DFT results

When tetragonal (P42/nmc) Hf0.5Zr0.5O2 co-doped with La on 12.5% and Ti on 6.25% of the cation sites, with compensating vacancies on 3.12% of the O sites (cell and ions relaxed to zero stress, single Hf13Zr13La4Ti2O62 SQS cell) is calculated with r2SCAN+rVV10 (remark: not checked against measurements; the tetragonal cell is distorted, and is tetragonal only on average), the Hill bulk modulus is 194 GPa and the Hill shear modulus is 76 GPa.

When polar orthorhombic (Pca21) ZrO2 with Ce on 12.5% of the cation sites, with the dopants filling adjacent cation planes in turn, normal to the polar phase's a axis (stress-free, Zr28Ce4O64 cell) is calculated with PBEsol (remark: not checked against measurements), the Hill bulk modulus is 199 GPa and the Hill shear modulus is 95 GPa.